Calculated properties

GaBiS₃, freestanding sheet
functional: DFT (PBEsol)
remark: doubtful
Ga–neighbour distance averaged over the 3 closest atoms: 2.364 angstrom